{"formula": "beta-Si3N4", "sg": "P63/m", "case": "S on N's site, charge +1, C3h symmetry", "xc": "RPBE at r2SCAN's lattice", "average distance between the defect S atom and 3 neighboring Si atoms [angstrom]": 2.097}
{"formula": "zinc(II) oxide", "case": "Cu hopping between interstitial positions, path: the lowest for long-range travel within one plane, charge +1", "xc": "PBEsol", "remark": "not checked against measurements", "barrier height for migration [eV]": 0.44}
{"formula": "monoclinic ZrO2", "sg": "P21/c", "case": "interstitial Fe", "xc": "DD-RSH-CAM", "remark": "a lower state may be missing; this method missed its lab check on levels", "ZPL (e⁻ capture at q = +3) [eV]": 4.32, "Franck–Condon shift for electron capture at charge +3 [eV]": 1.50, "mean energy of the phonons coupled to electron capture by a center of charge +3 [meV]": 83, "lower-bound estimate of the Huang–Rhys parameter S for electron trapping in charge state +3": 18.1, "classical electron capture barrier for charge state +3 [eV]": 1.33, "photoluminescence peak energy for radiative recombination of a conduction-band electron with the defect in charge state +3 [eV]": 2.82}
{"formula": "gaseous TiCl3(NHMe)", "case": "name: trichloro(methylamido)titanium", "xc": "ωB97M-V//ωB97X-D3(BJ)", "E(anion, optimized) − E(anion, neutral geometry) [eV]": -0.53}
{"formula": "CH3CH2CH3 adsorbed on Si-terminated MnP-type RhSi(011) (axes b < a < c)", "xc": "optB88-vdW//rev-vdW-DF2", "remark": "the same calculation in rev-vdW-DF2 missed its lab check on binding energies", "harmonic Gibbs free energy of adsorption at 10 Pa and 200 °C [eV]": 0.62, "harmonic Gibbs free energy of adsorption at 10 Pa and 300 °C [eV]": 0.83, "harmonic Gibbs free energy of adsorption at 10 Pa and 400 °C [eV]": 1.04}
{"formula": "initially bare TiN(100), then modified (N replaced by 3 Cl: 1.4 per nm²)", "case": "recoil ejection of Cl from the surface, Cl knocked outward at 0° to the surface normal, no atom higher, 1 Cl-Ti bond to the substrate, 0.71 nm² supercell at 0 K", "xc": "r2SCAN+rVV10 on r2SCAN geometries", "remark": "not checked against measurements", "energy to remove a neutral Cl atom to infinity without relaxation [eV]": 4.42}
{"formula": "second intermediate in the aqueous cleavage of the Si-O bond of Si(OSiH3)3-OSiH3 (a cluster model of SiO2) by acid hydrolysis with H3O⁺", "case": "3 further explicit waters, etchant at 1 mol/L, associative path; at this point: adduct", "xc": "ωB97M-V/SMD//B3LYP-D4", "Wiberg bond index of the Si–O bond to the leaving group": 0.35, "IAO partial charge of the central Si [e]": 1.89, "IAO charge on the leaving O [e]": -0.83}
{"formula": "dissociative electron attachment to gas-phase AlFCl yielding Cl⁻ and AlF", "xc": "CCSD(T)//ωB97X-D3(BJ)", "remark": "not checked against measurements", "Eth (thermochemical, 0 K) [eV]": -0.68}
{"formula": "unsupported 8-cation-layer (011) slab cleaved from ferroelectric o-Hf0.5Zr0.5O2 (Pca21)", "case": "c is the polar axis, cation planes alternate between Hf and Zr, per 1×2 cell of 75 Å²: 1 × F⁻ addition on the positive surface, 1 × O-to-F exchange on the negative surface", "xc": "r2SCAN+rVV10", "remark": "not checked against measurements", "average Bader charge on the cations of cation plane 7, counting from the surface with positive polarization charge [e]": 2.66, "average Bader charge on the cations of cation plane 8, counting from the surface with positive polarization charge [e]": 2.62}
{"formula": "zinc(II) selenide", "case": "B interstitial defect (B_{i})", "xc": "r2SCAN with HSE06 band edges", "remark": "a lower state may be missing", "zero-phonon transition energy for hole capture by the q = 0 defect [eV]": 1.68, "E_rel (h⁺ capture at q = 0) [eV]": 0.81, "emission linewidth at room temperature for hole capture by the 0 charge state [eV]": 0.51}
{"formula": "molybdenum monocarbide", "sg": "No. 187", "case": "H hopping between interstitial positions", "xc": "r2SCAN+rVV10 on rescaled r2SCAN geometries", "remark": "not checked against measurements; the barrier along one axis is at rougher settings; one hop wasn't confirmed by a DFT saddle, so a barrier may be higher", "classical migration barrier in the [001] direction (no zero-point correction) [eV]": 0.51, "migration energy Em along [001] including r2SCAN ZPE [eV]": 0.40}
{"formula": "Al(CH3)3 adsorbed on Rh(211)", "xc": "detailed balance with unit sticking on optB88-vdW//rev-vdW-DF2", "remark": "the same calculation in rev-vdW-DF2 missed its lab check on binding energies; some starts fell apart, so it may be short-lived", "log₁₀ of the desorption rate coefficient in s⁻¹ at 200 °C": -4.8, "log₁₀ of the desorption rate coefficient in s⁻¹ at 300 °C": -0.8, "log₁₀ of the desorption rate coefficient in s⁻¹ at 400 °C": 2.1}